a-InGaZnO4 at a low density of 5.24 g/cm³, Ga atom (bonded to 5 O; to 4 O without the defect; 3.01 Å from the defect) at interstitial H (charge -1; as a hydroxyl; nearest metals In at 2.6 Å, Zn at 2.6 Å, Ga at 3.0 Å, Ga at 3.0 Å and Ga at 3.1 Å) by LAK on r2SCAN geometries (remark: such values missed their lab check; a learned potential made the glass; metals trap two of the electrons, and in HSE06 such forms are almost never as stable as charge +1) → ⁷¹Ga quadrupole coupling C_Q (eQV_zz/h) -24.2 MHz
densified amorphous SiO2 network, one H2O molecule by transition-state theory on r2SCAN+rVV10 (remark: not checked against measurements; the glass is a bond-switching model; may hold only below about 10^5 Pa; uncertain by an order of magnitude or more; a real film may be far more permeable; in some cells a lower path may be missing) → log10 P (P in mol m⁻¹ s⁻¹ Pa⁻¹, dilute gas, 25 °C, median of 5 cells) -28.1